DFT results

DFT (r2SCAN) run on Ge1 P3 V2 (Cm) finished: shear modulus = 97 GPa, Young's modulus = 235 GPa